First-principles data

According to transition-state theory on HSE06-D3(BJ)//r2SCAN+rVV10, the reaction O-H* + SiH2(NEt2)2 → O-SiH2(NEt2)* + HNEt2 (SiH2(NEt2)2 = bis(diethylamino)silane) at a full inhibitor layer of (dimethylamino)trimethylsilane (bound by SiMe3(NMe2) + H* → SiC3H9* + C2H7N; 2.8 per nm²), less one molecule per cell, on non-crystalline SiO₂ with 4.1 surface OH groups per square nanometer (1.45 nm² cell, gas at 10 Pa) (remark: not checked against measurements; one patch of a glass that a learned potential made; the slab has a lower form; with estimated vibrations) has a log10 of the net rate per site in s⁻¹, ignoring competing reactions (150 °C) of -2.6, a log10 of the net rate per site in s⁻¹, ignoring competing reactions (250 °C) of -2.8 and a log10 of the net rate per site in s⁻¹, ignoring competing reactions (350 °C) of -2.9.

At the transition-state theory on r2SCAN+rVV10 level, the reaction O-H* + Ru(EtCp)2 → O-Ru(EtCp)* + EtCpH (Ru(EtCp)2 = bis(ethylcyclopentadienyl)ruthenium) at a full inhibitor layer of pyridine (bound by pyridine + H* → C5H6N*; 1.4 per nm²), less one molecule per cell, on non-crystalline TiO₂ with 4.1 surface OH groups per square nanometer (1.46 nm² cell, gas at 10 Pa) (remark: not checked against measurements; one patch of a glass that a learned potential made; with estimated vibrations) shows a log10 of the net rate per site in s⁻¹, ignoring competing reactions (150 °C) of -11.0, a log10 of the net rate per site in s⁻¹, ignoring competing reactions (250 °C) of -9.2 and a log10 of the net rate per site in s⁻¹, ignoring competing reactions (350 °C) of -7.9.

According to transition-state theory on optB88-vdW//r2SCAN+rVV10, the reaction [S]* + Zr(NMe2)4 → NMe2* + [S]Zr(NMe2)3* (Zr(NMe2)4 = tetrakis(dimethylamido)zirconium) at a full inhibitor layer of butanethiol (bound by BuSH → C4H9* + S* + ½ H2; 2.7 per nm²) on bare W(110) (1.48 nm² cell, gas at 10 Pa) (remark: not checked against measurements; from a constrained structure, not a true saddle; the product can fall back, so it assumes a further step that takes 1 s; with estimated vibrations) has a log10 of the net rate per site in s⁻¹, ignoring competing reactions (150 °C) of -12.2, a log10 of the net rate per site in s⁻¹, ignoring competing reactions (250 °C) of -13.8 and a log10 of the net rate per site in s⁻¹, ignoring competing reactions (350 °C) of -14.9.

At the transition-state theory on r2SCAN+rVV10 level, the reaction Mo(CO)6 → Mo(CO)5* + CO at a full inhibitor layer of 1,2,4-triazole (bound by triazole + NH2* → C2H2N3* + NH3; 3.4 per nm²) on amorphous Si3N4 with 4.3 NH2 and 4.3 NH per nm² (1.16 nm² cell, gas at 10 Pa) (remark: not checked against measurements; its edge-sharing tetrahedra may be unusually reactive; one patch of a glass that a learned potential made; the slab has a lower form; with estimated vibrations) shows a log10 of the net rate per site in s⁻¹, ignoring competing reactions (150 °C) of -13.8, a log10 of the net rate per site in s⁻¹, ignoring competing reactions (250 °C) of -11.3 and a log10 of the net rate per site in s⁻¹, ignoring competing reactions (350 °C) of -9.5.

According to transition-state theory on r2SCAN+rVV10, the reaction HfCp(NMe2)3 → C11H22HfN3* + H* (by C-H scission; HfCp(NMe2)3 = (cyclopentadienyl)tris(dimethylamido)hafnium) at a full inhibitor layer of thiophene (bound by thiophene → C4H4S*; 2.5 per nm²), less one molecule per cell, on bare Ru(0001) (1.57 nm² cell, gas at 10 Pa) (remark: not checked against measurements; assumes that the H is carried off; with estimated vibrations) has a log10 of the net rate per site in s⁻¹, ignoring competing reactions (150 °C) of 4.1, a log10 of the net rate per site in s⁻¹, ignoring competing reactions (250 °C) of 3.0 and a log10 of the net rate per site in s⁻¹, ignoring competing reactions (350 °C) of 1.5.

At the transition-state theory on ωB97M-V//r2SCAN+rVV10 level, the reaction [C6H5S]* + HfCp(NMe2)3 → NMe2* + [C6H5S]Hf(C5H5)(NMe2)2 (HfCp(NMe2)3 = (cyclopentadienyl)tris(dimethylamido)hafnium) at a full inhibitor layer of benzenethiol (bound by PhSH + OH* → C6H5S* + H2O; 4.2 per nm²) on non-crystalline HfO₂ with 6.7 surface OH groups per square nanometer (1.19 nm² cell, gas at 10 Pa) (remark: not checked against measurements; a higher saddle may lie on the way; from a constrained structure, not a true saddle; one patch of a glass that a learned potential made; with estimated vibrations) shows a log10 of the net rate per site in s⁻¹, ignoring competing reactions (150 °C) of -33.1, a log10 of the net rate per site in s⁻¹, ignoring competing reactions (250 °C) of -28.2 and a log10 of the net rate per site in s⁻¹, ignoring competing reactions (350 °C) of -24.8.

At the transition-state theory on optB88-vdW//r2SCAN+rVV10 level, the reaction Ru(EtCp)2 → Ru(EtCp)* + EtCp* (Ru(EtCp)2 = bis(ethylcyclopentadienyl)ruthenium) at a full inhibitor layer of benzenethiol (bound by PhSH → C6H5S* + ½ H2; 5.4 per nm²) on clean copper (111) surface (1.48 nm² cell, gas at 10 Pa) (remark: not checked against measurements; a surface atom is drawn up, over an unknown barrier; from a constrained structure, not a true saddle; the final products' energy is unknown; with estimated vibrations) shows a log10 of the net rate per site in s⁻¹, ignoring competing reactions (150 °C) of -32.6, a log10 of the net rate per site in s⁻¹, ignoring competing reactions (250 °C) of -26.5 and a log10 of the net rate per site in s⁻¹, ignoring competing reactions (350 °C) of -22.3.

According to transition-state theory on r2SCAN+rVV10, the reaction Mo(NtBu)2(NMe2)2 → Mo(NtBu)(NMe2)2* + NtBu* (Mo(NtBu)2(NMe2)2 = bis(tert-butylimido)bis(dimethylamido)molybdenum) at a full inhibitor layer of bis(dimethylamino)dimethylsilane (bound by SiMe2(NMe2)2 → SiC6H17N2* + ½ H2; 2.0 per nm²) on clean molybdenum (110) surface (1.54 nm² cell, gas at 10 Pa) (remark: not checked against measurements; from a constrained structure, not a true saddle; its electronic state is in doubt; the final products' energy is unknown; with estimated vibrations) has a log10 of the net rate per site in s⁻¹, ignoring competing reactions (150 °C) of -70.5, a log10 of the net rate per site in s⁻¹, ignoring competing reactions (250 °C) of -58.2 and a log10 of the net rate per site in s⁻¹, ignoring competing reactions (350 °C) of -49.9.

According to transition-state theory on rev-vdW-DF2//r2SCAN+rVV10, the reaction Si-H* + Si3H8 → Si-SiH3* + SiH3(SiH3) on Si(100)-(2×1), with one H on each dimer atom (1.18 nm² cell, gas at 10 Pa) (remark: this method missed its lab check on sticking probabilities) has a log10 of the net rate per site in s⁻¹, ignoring competing reactions (150 °C) of -20.4, a log10 of the net rate per site in s⁻¹, ignoring competing reactions (250 °C) of -16.6, a log10 of the net rate per site in s⁻¹, ignoring competing reactions (350 °C) of -13.9 and a log10 of the net rate per site in s⁻¹, ignoring competing reactions (450 °C) of -12.0.

At the transition-state theory on rev-vdW-DF2//r2SCAN+rVV10 level, the reaction [C2H3O2]* + Ru(tmm)(CO)3 → [C2H3O2]Ru(tmm)(CO)2* + CO (Ru(tmm)(CO)3 = tricarbonyl(trimethylenemethane)ruthenium) at a full inhibitor layer of acetic acid (bound by AcOH + OH* → C2H3O2* + H2O; 3.8 per nm²), less one molecule per cell, on native-oxide model for ruthenium consisting of a disordered RuO₂ layer on Ru(0001) with 3.8 OH per square nanometre (1.57 nm² cell, gas at 10 Pa) (remark: not checked against measurements; an unconfirmed saddle; its electronic state is in doubt; one patch of a glass that a learned potential made; the reference layer relaxed to a lower form; with estimated vibrations) shows a log10 of the net rate per site in s⁻¹, ignoring competing reactions (150 °C) of -20.0, a log10 of the net rate per site in s⁻¹, ignoring competing reactions (250 °C) of -16.4 and a log10 of the net rate per site in s⁻¹, ignoring competing reactions (350 °C) of -14.0.

According to transition-state theory on optB88-vdW//r2SCAN+rVV10, the reaction Ru(CO)3(tmm·H)* + H2 → RuH(CO)3* + tmm·H2 on surface product of Ru(tmm)(CO)₃ + O-H* → O-Ru(CO)₃(tmm·H)* on a-Ta₂O₅ with 4.7 OH sites per square nanometer (1.27 nm² cell, gas at 10 Pa) (remark: not checked against measurements; one patch of a glass that a learned potential made; the slab has a lower form; with estimated vibrations) has a log10 of the net rate per site in s⁻¹, ignoring competing reactions (150 °C) of -10.8, a log10 of the net rate per site in s⁻¹, ignoring competing reactions (250 °C) of -8.2, a log10 of the net rate per site in s⁻¹, ignoring competing reactions (350 °C) of -6.4 and a log10 of the net rate per site in s⁻¹, ignoring competing reactions (450 °C) of -5.1.

At the transition-state theory on r2SCAN+rVV10 level, the reaction Ru(EtCp)2 → Ru(EtCp)* + EtCp* (Ru(EtCp)2 = bis(ethylcyclopentadienyl)ruthenium) at a full inhibitor layer of acetylacetone (enol) (bound by Hacac → C5H7O2* + ½ H2; 2.7 per nm²) on clean cobalt (0001) surface (1.47 nm² cell, gas at 10 Pa) (remark: not checked against measurements; from a constrained structure, not a true saddle; the final products' energy is unknown; with estimated vibrations) shows a log10 of the net rate per site in s⁻¹, ignoring competing reactions (150 °C) of -56.2, a log10 of the net rate per site in s⁻¹, ignoring competing reactions (250 °C) of -45.7 and a log10 of the net rate per site in s⁻¹, ignoring competing reactions (350 °C) of -38.5.